Q: What does r2SCAN give for Sc$_{3}$Pd$_{2}$Al$_{9}$ [Immm]?
A: The ⟨V$_{Bader}$⟩(Sc) is 12.2 Å³, the ⟨V$_{Bader}$⟩(Pd) is 27.4 Å³ and the ⟨V$_{Bader}$⟩(Al) is 16.6 Å³.